Computed values

Na4Al2Sc2Te3Se5 (Cm) | HSE06 hybrid DFT | electron effective mass m*: 0.34 m₀
KInSbH (R3m) | HISS | electron effective mass m*: 0.11 m₀
NaHClBr (Cm) | r2SCAN meta-GGA | electron effective mass m*: 0.41 m₀
NaAg3ZrSe2S2 (Cmm2) | BLYP | electron effective mass m*: 0.30 m₀
Sn4SSe7 (Cm), two-dimensional structure, 1-layer-thick film | DFT-LDA (remark: doubtful) | electron effective mass m*: 0.32 m₀
MoTe2 (molybdenum(IV) telluride) (P-6m2), two-dimensional structure, 1-layer-thick film | HISS+SOC | electron effective mass m*: 0.36 m₀
NaAlSe2 (I-42d) | HSE06 hybrid DFT | electron effective mass m*: 0.23 m₀
Ba2HfOS3 (Immm) | r2SCAN+D3(BJ) | electron effective mass m*: 0.59 m₀
Ba3AsPO2Se6 (P3m1) | revTPSS (remark: doubtful) | electron effective mass m*: 0.33 m₀
KIrF6 (potassium hexafluoroiridate(V)) (R-3m) | HISS (remark: doubtful) | electron effective mass m*: 6.86 m₀
AgAl3In2Se8 (P-4) | AK13 | electron effective mass m*: 0.39 m₀
MgCdSSe (Cm) | r2SCAN-L | electron effective mass m*: 0.20 m₀
VGe3O8 (Immm) | r2SCAN meta-GGA (remark: doubtful) | electron effective mass m*: 2.99 m₀
BaGe7As10P2 (P-1) | DFT (PBEsol) (remark: doubtful) | electron effective mass m*: 0.45 m₀
CdI2-type calcium diiodide (P-3m1), two-dimensional structure, layer count 2 | rVV10 | electron effective mass m*: 0.58 m₀
TlHgInBr3Cl3 (P1) | DFT (PBEsol) (remark: doubtful: two programs disagree under PBEsol) | electron effective mass m*: 0.78 m₀
SbSeO (C2), two-dimensional structure, layer count 4 | rVV10 | electron effective mass m*: 0.46 m₀
InGaSe2 (C2/m), two-dimensional structure, 1-layer-thick film | PBEsol+D3 | electron effective mass m*: 0.16 m₀
PbSn5Te6 (C2/m) | r2SCAN meta-GGA (remark: doubtful: the gap is so narrow that the bands may be inverted) | electron effective mass m*: 0.12 m₀
Fr2Ni3S4 (Fmmm) | r2SCAN+rVV10 (remark: doubtful) | electron effective mass m*: 1.00 m₀
Rb2MgClBr3 (Immm) | DFT (PBEsol) | electron effective mass m*: 0.35 m₀
Sn2PtS6 (C2/m) | rVV10 (remark: doubtful) | electron effective mass m*: 0.44 m₀
RbKZn2P2 (P-3m1) | HSE12 | electron effective mass m*: 0.21 m₀
ZnIn2Se4 (zinc indium selenide) (P3m1) | r2SCAN+D3(BJ) | electron effective mass m*: 0.08 m₀